DFT results

MnP-type NiSi with Zn substituted on Si sites at the (011) twin boundary, Γ = 1/0.66 atoms/nm² by r2SCAN meta-GGA (remark: not checked against measurements) -> solute binding energy at the most stable site relative to a substitutional site in bulk NiSi, negative if bound 0.09 eV
phosphorus substituted on an Si site at the coincidence interface of Pnma NiSi(010) with bilayer graphene, solute replacing Si at its most open site, area per solute 1.13 nm², 4:21 surface unit-cell matching, misorientation 12.6°, graphene ε = 2.4% / 1% by r²SCAN+rVV10 (remark: not checked against measurements; an idealized interface, with no sites tried inside the graphene) -> energy change on moving the solute from a substitutional site in bulk NiSi to the segregation site -0.74 eV